{"formula": "orthorhombic Zn3Pt4Mn", "sg": "Pmmm", "xc": "PBEsol", "volume [Å³ per atom]": 14.1}
{"formula": "tetragonal Rb2TeCl4Br2", "sg": "I4/mmm", "xc": "PET-OMAD-S (machine-learned potential)", "volume [Å³ per atom]": 31.3}
{"formula": "NaLuRhSb", "sg": "F-43m", "xc": "r2SCAN", "volume [Å³ per atom]": 18.9}
{"formula": "cubic AuNi4Ti", "sg": "F-43m", "case": "at a pressure of 10 GPa", "xc": "r2SCAN", "volume [Å³ per atom]": 11.7}